DFT results

AgSn2Se3 in Immm, (001) plane strained biaxially by -1% by MS0 → theoretical band gap 0.00 eV